Cs<sub>3</sub>Nb<sub>2</sub>Br<sub>9</sub> [P6<sub>3</sub>/mmc], temperature: 300 K; r2SCAN+rVV10; lattice thermal conductivity (κ<sub>l</sub>) along [100]: 0.41 W/mK; κ<sub>L</sub>,b: 0.41 W/mK; c-axis lattice thermal conductivity: 0.44 W/mK
tolbachite (cupric chloride), temperature: 300 K; r2SCAN+rVV10; κ-weighted median phonon group velocity for transport along the most conductive direction: 4.0 km s⁻¹; τ<sub>median</sub> of heat carriers along the axis of largest κ: 5.0 ps